Q: What does r2SCAN+rVV10//rev-vdW-DF2 give for the reaction Ta(CH3)3Cl2(g) + 7 SiH4(g) → TaSi2(s) + 3 SiH3CH3(g) + 2 SiH3Cl(g) + 13/2 H2(g) (remark: this method missed its lab check, putting depositions too far uphill)?
A: The electronic reaction energy ΔE_r is -3.39 eV, the reaction Gibbs energy at 200 °C with all gaseous species at partial pressures of 1 bar is -5.18 eV, the reaction Gibbs energy at 300 °C with all gaseous species at partial pressures of 1 bar is -5.53 eV and the reaction Gibbs energy at 400 °C with all gaseous species at partial pressures of 1 bar is -5.90 eV.

Task: estimate the r2SCAN+rVV10//rev-vdW-DF2 result for the reaction 1/2 Co2(CO)8(g) + 2/3 Si3H8(g) → CoSi2(s) + 4 CO(g) + 8/3 H2(g) (remark: this method missed its lab check, putting depositions too far uphill).
Answer: electronic reaction energy ΔE_r 1.44 eV, reaction Gibbs energy at 200 °C with all gaseous species at partial pressures of 1 bar -2.16 eV, reaction Gibbs energy at 300 °C with all gaseous species at partial pressures of 1 bar -2.84 eV and reaction Gibbs energy at 400 °C with all gaseous species at partial pressures of 1 bar -3.51 eV

Task: estimate the r2SCAN+rVV10//rev-vdW-DF2 result for the reaction IrCp(CO)2(g) + 1/2 chd(g) → Ir(s) + 1/2 C6H6(g) + CpH(g) + 2 CO(g) (chd: 1,3-cyclohexadiene) (remark: this method missed its lab check, putting depositions too far uphill).
Answer: electronic reaction energy ΔE_r 1.22 eV, reaction Gibbs energy at 200 °C with all gaseous species at partial pressures of 1 bar -0.28 eV, reaction Gibbs energy at 300 °C with all gaseous species at partial pressures of 1 bar -0.56 eV and reaction Gibbs energy at 400 °C with all gaseous species at partial pressures of 1 bar -0.83 eV

Task: estimate the RPBE//rev-vdW-DF2 result for the reaction 1/4 [CuCl]4(g) + 1/2 H2(g) → Cu(s) + HCl(g) (remark: this method missed its lab check, putting depositions too far uphill).
Answer: electronic reaction energy ΔE_r 0.07 eV, reaction Gibbs energy at 200 °C with all gaseous species at partial pressures of 1 bar -0.04 eV, reaction Gibbs energy at 300 °C with all gaseous species at partial pressures of 1 bar -0.06 eV and reaction Gibbs energy at 400 °C with all gaseous species at partial pressures of 1 bar -0.08 eV

Q: What does optB88-vdW//rev-vdW-DF2 give for the reaction Co(acac)3(g) + Al(CH3CH(CH2)CH3)3(g) → CoAl(s) + 3 CH3C(CH2)CH3(g) + 3 CH3CCH(g) + 6 CO(g) + 6 H2(g) (acac: acetylacetonate) (remark: this method missed its lab check, putting depositions too far uphill)?
A: The electronic reaction energy ΔE_r is 15.79 eV, the reaction Gibbs energy at 200 °C with all gaseous species at partial pressures of 1 bar is 2.11 eV, the reaction Gibbs energy at 300 °C with all gaseous species at partial pressures of 1 bar is -0.30 eV and the reaction Gibbs energy at 400 °C with all gaseous species at partial pressures of 1 bar is -2.71 eV.

Task: estimate the r2SCAN+rVV10//rev-vdW-DF2 result for the reaction 6 Zn(C2H5)2(g) + 2 MoOF4(g) → Mo(s) + MoO2F2(g) + 6 Zn(C2H5)F(g) + 3 C2H4(g) + 3 C2H6(g) (remark: this method missed its lab check, putting depositions too far uphill).
Answer: electronic reaction energy ΔE_r -0.21 eV, reaction Gibbs energy at 200 °C with all gaseous species at partial pressures of 1 bar -3.75 eV, reaction Gibbs energy at 300 °C with all gaseous species at partial pressures of 1 bar -4.44 eV and reaction Gibbs energy at 400 °C with all gaseous species at partial pressures of 1 bar -5.12 eV

Q: What does rev-vdW-DF2 give for the reaction Ti(C6H6)2(g) + 1/2 [AlCl3]2(g) + 3/2 H2(g) → TiAl(s) + 2 C6H6(g) + 3 HCl(g) (remark: this method missed its lab check, putting depositions too far uphill)?
A: The electronic reaction energy ΔE_r is 2.92 eV, the reaction Gibbs energy at 200 °C with all gaseous species at partial pressures of 1 bar is 1.56 eV, the reaction Gibbs energy at 300 °C with all gaseous species at partial pressures of 1 bar is 1.27 eV and the reaction Gibbs energy at 400 °C with all gaseous species at partial pressures of 1 bar is 0.99 eV.

Q: What does r2SCAN+rVV10//rev-vdW-DF2 give for the reaction RhCp(CO)2(g) → Rh(s) + 5/2 C2H2(g) + 2 CO(g) (remark: this method missed its lab check, putting depositions too far uphill)?
A: The electronic reaction energy ΔE_r is 6.97 eV, the reaction Gibbs energy at 200 °C with all gaseous species at partial pressures of 1 bar is 4.06 eV, the reaction Gibbs energy at 300 °C with all gaseous species at partial pressures of 1 bar is 3.51 eV and the reaction Gibbs energy at 400 °C with all gaseous species at partial pressures of 1 bar is 2.97 eV.